Na3LiWO5 in P-1, triclinic by GAM (remark: doubtful: it includes the strain energy of another functional's geometry) => energy of formation -1.7 eV per atom